DFT-r2SCAN predicts that Pr2(C2O4)(HPO3)2·4H2O [P-1] has a d_NN(H–O) of 0.97 angstrom, a d_NN(C–O) of 1.25 angstrom, a d_NN(H–P) of 1.40 angstrom, a d_NN(P–O) of 1.52 angstrom and a d_NN(Pr–O) of 2.42 angstrom.
DFT-HSE06 gives Rb2CuBrCl3 [Aea2] a maximum absolute local magnetic moment on Cu (atomic-sphere integration) of 0.64 Bohr magnetons.